Computed values

Crystal & Space group & Case & Functional & Remark & Result \\
\hline
Zn at the Σ13 (431)[1̄11] symmetric tilt grain boundary in bcc Mo & - & A = 1.01 nm² per solute & PBEsol & only its sign in r2SCAN was checked against measurements & Rice-Wang change in the work of separation per solute atom (negative if embrittling) (solute at its most stable site on either fracture surface) -1.00 eV \\
(0001) surface of β-Si₃N₄ with NH₂ and NH coverages of 6.0 and 6.0 nm⁻² & - & C atom (in C10H24N3W; bonded to 3 H and N; one of 2 alike) of the adsorbed product of the step N-H* + W(NtBu)2(NMe2)2 → N-W(NtBu)2(NMe2)* + HNMe2, coverage = 0.67/nm2 & HSE06 ΔSCF on r2SCAN+rVV10 geometries & not checked against measurements; the product may have lower forms & core-level C 1s binding-energy shift (relative to C bonded to 3 H and N in gaseous W(NtBu)2(NMe2)2) -1.00 eV \\
anatase TiO2 with 1 Al for Ti and 1 interstitial Li in 16 formula units & - & lowest arrangement found, stress-free, space group C2 & r2SCAN+rVV10 & not checked against measurements & shortest lattice constant 3.783 Å; middle lattice constant 3.783 Å; longest lattice constant 9.453 Å; volume per formula unit 33.83 Å³; largest displacement from an ideal site 0.08 Å \\
amorphous In-Ga-Zn-O (In:Ga:Zn = 3:1:2) & - & O atom (neighbours Ga at 1.89 Å (which has 4 O), In at 2.19 Å (4 O), In at 2.20 Å (6 O), In at 2.57 Å (5 O); 3.39 Å from the defect) at an O vacancy (charge +1; the missing O was bonded to 1 In, 1 Ga and 2 Zn; nearest metals Ga at 1.8 Å, In at 2.0 Å, Zn at 2.6 Å, Zn at 2.8 Å and Zn at 2.9 Å) & r2SCAN & not checked against measurements; a learned potential made the glass; the structure isn't a minimum in HSE06; this form is never the stable one in HSE06 & isotropic ¹⁷O hyperfine coupling -45.2 MHz; principal ¹⁷O hyperfine value (smallest in size) -33.3 MHz; principal ¹⁷O hyperfine value (middle in size) -33.5 MHz; principal ¹⁷O hyperfine value (largest in size) -68.8 MHz \\
LaF₃(0001) & - & reaction La* + 3 F* + 3 SiI4(g) → La vacancy + LaI3(g) + 3 SiFI3(g) at a top La atom (originally bonded to 9 F), 1.33 nm^2 surface supercell & r2SCAN+rVV10 & this method missed its lab check on which materials etch & overall reaction energy per atom removed 4.81 eV \\
indium arsenide & - & sulfur on the arsenic site, q = +1, n_def = 1 × 10²⁰ cm⁻³, no scattering by free carriers & HSE06 (partly with r2SCAN force constants) + T-matrix and Boltzmann transport & the same calculation in r2SCAN missed its lab check on dopants that give free carriers; the defect's scattering is probably a little low & lattice thermal conductivity at 300 K (with only the defect's force-constant change) 23.9 W/(m K) \\
amorphous In-Ga-Zn oxide (In:Ga:Zn = 5:1:6) & - & O atom (bonded to 2 In and 2 Zn; 3.08 Å from the defect) at interstitial H (charge +1; as a hydroxyl; nearest metals Zn at 2.2 Å, Zn at 2.5 Å, In at 2.6 Å, In at 2.7 Å and Ga at 2.9 Å) & r2SCAN & not checked against measurements; a learned potential made the glass; without the cell's charged background, about 0.2 eV higher per unit of positive charge; with the core hole its sign may differ & initial-state O 1s binding-energy shift (relative to its element's mean in the defect-free film) -0.16 eV; initial-state O 1s binding-energy shift (relative to the same atom without the defect) 0.22 eV \\
reaction AlH(acac)* → Al(acac)* + H* on Al-terminated θ-CuAl2(001) & - & acac: acetylacetonate & harmonic transition-state theory on rev-vdW-DF2 & this method missed its lab check on barriers; the surface itself rearranges & log10 of the forward rate constant in s⁻¹ (200 °C) 3.1; log10 of the forward rate constant in s⁻¹ (300 °C) 4.9; log10 of the forward rate constant in s⁻¹ (400 °C) 6.2; log10 of the backward rate constant in s⁻¹ (300 °C, per site at unit coverages) 10.3 \\
reaction RuF4* → RuF3* + F* on Al-terminated RuAl(100) precovered with 5.6 CH3 per nm² & - & cell cross-section 1.07 nm^2 & RPBE//rev-vdW-DF2 & this method puts whole depositions too far uphill; the layer rearranges into a higher form than its reference, and a lower one may exist & reaction energy (each species adsorbed separately) -1.45 eV \\
gallium arsenide & F4̄3m & 30° Shockley partials, Burgers vector 1/6⟨112⟩, line along ⟨110⟩, glide plane (111), core structure: glide set, with its core atoms paired along the line, dipole array with cores 19 Å apart & r2SCAN & the same calculation in HSE06 missed its lab check & highest filled level above the bulk valence band (over both cores, with a bulk gap of 0.96 eV) 0.10 eV; lowest empty level above the bulk valence band (over both cores, with a bulk gap of 0.96 eV) 0.88 eV \\
O vacancy in the vicinity of the a-InGaZn₄O₇/a-Al₂O₃ interface & - & 0.2 Å into the amorphous InGaZn4O7 from interface 2, total charge +1, reaction: H in the O vacancy → the vacancy + H on a nearby anion & HSE06 & one path at one site in one model; may include a change elsewhere in the stack; not checked against measurements & forward barrier 1.58 eV \\
perovskite LaLuO3 & - & (001) film at 0% biaxial strain, space group Pnma, pseudocubic axes a ≤ b & PBEsol on r2SCAN+rVV10 geometries & not checked against measurements & mean Born effective charge of O along a -2.71 e; mean Born effective charge of O along b -2.53 e; mean Born effective charge of O along c -2.71 e \\
polar orthorhombic ZrO₂ (space group Pca2₁) & - & (011) film, equibiaxial strain -3%, single domain, long axis labelled 1, polarization axis labelled 3 with its sense taken from the fluorite parent & r2SCAN+rVV10 & not checked against measurements & piezoelectric constant d33,f of a clamped film (along its normal) -1.57 pm/V \\
α-quartz SiO2 & P3221 & B on Si's site next to C on O's site, charge +1 & r2SCAN & - & Bader charge of O (one atom 3.2 Å from the defect's centre) -1.61 e; Bader charge of Si (one atom 3.2 Å from the defect's centre) 3.23 e; Bader charge of Si (one atom 3.4 Å from the defect's centre) 3.21 e; Bader charge of O (mean over 2 atoms 3.5 Å from the defect's centre) -1.62 e; Bader charge of Si (one atom 3.7 Å from the defect's centre) 3.23 e; Bader charge of O (one atom 3.9 Å from the defect's centre) -1.61 e \\
hydrogenated amorphous silicon carbonitride (SiCN:H) with 39% H (modelled as Si36N22C28H54) & - & reaction Si-H + HF → Si-F + H2 of one molecule with one Si-H bond, at one 1.47 Å bond picked as typical, with the attacked Si bonded to 1 H and 3 N, and the leaving H to 1 Si & r2SCAN+rVV10 & the glass is a bond-switching model & zero-point correction to the energy of the molecule beside the bond before it reacts (relative to the free gas and the empty glass) 0.07 eV; zero-point correction to the transition-state energy (relative to the free gas and the empty glass) -0.02 eV; zero-point correction to the reaction energy (from the free gas and the empty glass, with the by-product removed to the gas) -0.15 eV \\
amorphous In-Ga-Zn-O (In:Ga:Zn = 1:1:4) & - & In atom (bonded to 5 O; 3.57 Å from the defect) at interstitial H (charge -1; as H on metal; nearest metals Ga at 1.5 Å, Ga at 2.3 Å, Zn at 2.5 Å, Zn at 3.0 Å and Ga at 3.1 Å) & HSE06 on r2SCAN geometries & such values missed their lab check, which had only other elements; a learned potential made the glass; usually not the lowest form at this charge & quadrupole coupling C_Q of ¹¹⁵In -243 MHz \\
encounter complex for gas-phase conversion of In(CH₃)₃ and Al(CH₃)₂Cl into In(CH₃)₂Cl and Al(CH₃)₃ by ligand exchange & - & multiplicity: singlet & ωB97M-V//ωB97X-D3(BJ) & not checked against measurements & enthalpy at 298 K relative to the separated reactants -62.4 kJ/mol \\
N-incorporated SiO₂ on the polar surfaces of 4H-SiC & - & O atom (bonded to 1 C at 1.44 Å and 1 Si at 1.63 Å with an angle of 133°; 0.7 Å into the amorphous SiO2 from the interface at the C face (000-1) of 4H-SiC) in a stack & PBEsol ΔSCF on HSE06 geometries & atoms' shifts narrowly missed their lab check; one small model of the interface & core-level O 1s binding-energy shift (relative to the mean line inside the amorphous SiO2) -0.27 eV; initial-state part of the O 1s shift (relative to the mean line inside the amorphous SiO2) 0.57 eV; final-state (screening) part of the O 1s shift (relative to the mean line inside the amorphous SiO2) -0.84 eV \\
NiCl2(10-14) with one added NiCl2 unit & - & reaction Ni(acac)* + Cl* + Hacac(g) → Ni(acac)2* + HCl(g) at the added Ni atom (originally bonded to 4 Cl), 1.44 nm² cell & rev-vdW-DF2//r2SCAN+rVV10 & not checked against measurements; its electronic state is in doubt & reaction energy of the ligand's uptake -0.02 eV \\
the reaction SiFCH3* → SiCH3* + F* on Si-terminated tetragonal WSi2(112) & - & - & rev-vdW-DF2 & the surface itself rearranges & Si-F distance in the transition state (breaking bond) 1.84 Å; magnitude of the transition state's imaginary frequency (rigid slab) 163 cm-1; net Bader charge on the adsorbate in the transition state -0.23 e; zero-point correction to the forward barrier -0.03 eV \\
gaseous Al(NMe2)3 & - & name: tris(dimethylamido)aluminium & ωB97M-V without VV10//ωB97X-D3(BJ) & - & dipole moment 0.00 D \\
cleavage of the Si–F bond in Si(OH)₃-F by aqueous H₃PO₄ & - & plus 3 explicit H2O, etchant conc. 1 M, proceeding associatively & r2SCAN-D4/SMD//B3LYP-D4 & this method missed its lab check & Gibbs energy barrier at 25 °C (largest rise from the reactants or any minimum reached first) 57.7 kJ/mol; log10 of the Eyring rate per bond in s⁻¹ (25 °C, 1 mol/L of etchant) 2.7 \\
w-Al₀.₆₆₇Sc₀.₃₃₃N with a 180° domain wall on (213̄0) & - & kinked IDB*, kink spacing 2½ cells, migrating by kink motion, single random configuration of 216 sites & r2SCAN+rVV10 & not checked against measurements & wall energy 214 mJ/m² \\
amorphous InGaZnO4 & - & Ga atom (bonded to 5 O; 3.39 Å from the defect) at an O vacancy holding two H (charge 0; as two H on metals; the missing O was bonded to 1 In, 1 Ga and 1 Zn; nearest metals Ga at 1.9 Å, Zn at 2.3 Å, In at 2.5 Å, Ga at 2.8 Å and Ga at 3.1 Å) & HSE06 on r2SCAN geometries & such values missed their lab check; a learned potential made the glass; includes a lasting rearrangement of the glass & quadrupole coupling C_Q of ⁷¹Ga -18.9 MHz \\